r2SCAN+SOC run on Y2Rh3Zn (R-3m) finished: atomic volume = 17.6 A^3/atom
DFT (LDA) run on Al2NP (Pmn21) finished: atomic volume = 14.3 A^3/atom
DFT-HSE06 run on MgPt2In (#25) finished: atomic volume = 16.7 A^3/atom
DFT-r2SCAN run on K2NaSb (#216) finished: atomic volume = 33.1 A^3/atom
DFT-HSE06 run on GaAlNAs (P3m1) finished: atomic volume = 16.2 A^3/atom
DFT-PBEsol run on LiLu2NbO6 (#146) finished: atomic volume = 12.4 A^3/atom
DFT-PBEsol run on Zn7S2Se2Te3 (R3m) finished: atomic volume = 23.8 A^3/atom
revTPSS run on Pt3Te2 (#155) finished: atomic volume = 20.7 A^3/atom